r2SCAN+rVV10 gives dichlorodimethylsilane adsorbed on TiN(100) (clean surface) (1.16 nm² surface unit cell) a d_min(Si_molecule–N_surface) of 1.75 Å, a d_min(Cl_molecule–Ti_surface) of 2.51 Å, a maximum fractional increase in the molecule's Si-Cl bond length upon adsorption of 18 % and a net Bader charge of the adsorbed molecule of -0.01 e.